Calculations on NiCoRu2 in P2/m, monoclinic with RPBE yield a net magnetic moment μ of 0.4 μB per atom.